junction of two Si-terminated CaF2-type CoSi2(111) electrodes separated by a layer of C with an areal density of 11.4 atoms nm⁻², from bottom to top, no twist between close-packed directions, aligned leads by LAK + Landauer transport (remark: the same calculation in r2SCAN missed its lab check on sharp joins of pure metals; an idealized interface; a lower structure may exist) => specific resistance 3.04 fΩ m², mean electron reflection probability 71.4 %, Landauer conductance per area 0.2350 ×10¹⁵ S/m²